Calculated properties

Calculations on chalcopyrite-type ZnSiP2 with r²SCAN yield an effective mass of electrons of 0.37 m0. When it is measured, the electron mass is 0.4 m_e (single crystal).